First-principles data

| formula | method | interfacial energy [J/m^2] |
|---|---|---|
| CdS(000-1) covered by Nb | r²SCAN | -0.491 |
| NiGe on CdZnTe2(001) | r²SCAN | 1.19 |
| Si(001) covered by TaC | r²SCAN | 1.29 |
| InP(110) covered by Sc3Si5 | r²SCAN | 0.207 |
| AlGaSb2(001) covered by CoSi2 | r²SCAN | 1.53 |
| ZnTe(110) covered by Al | r²SCAN | 0.830 |
| AlP(001) covered by Sn | r²SCAN | 0.676 |
| Ge(001) covered by PdGe | r²SCAN | 0.931 |
| CdSe(10-10) covered by NbSi2 | r²SCAN | 1.46 |
| AlSb(110) covered by ZrSi2 | r²SCAN | 0.842 |
| GaP(110) covered by W | r²SCAN | 1.73 |
| BP(001) covered by Be | r²SCAN | 2.00 |
| BAs(001) covered by Ta | r²SCAN | 0.463 |
| TiGe2 on InP(001) | r²SCAN | 0.814 |
| BeTe(110) covered by CoSi2 | r²SCAN | 1.68 |
| InP(110) covered by Au | r²SCAN | 0.493 |
| GaSb(001) covered by Ni2Si | r²SCAN | 1.18 |
| Y3Si5 on GaSb(001) | r²SCAN | 0.362 |
| InGaAs2(110) covered by Sr | r²SCAN | -2.39 |
| GaSb(001) covered by Sm | r²SCAN | -3.09 |
| Si(110) covered by NiSi, with interfacial Se | r²SCAN | 1.19 |
| GaAs(001) covered by CoAl | r²SCAN | 1.19 |
| GaP(001) covered by Ho | r²SCAN | -2.96 |
| AlSb(001) covered by Ti3SiC2 | r²SCAN | -0.345 |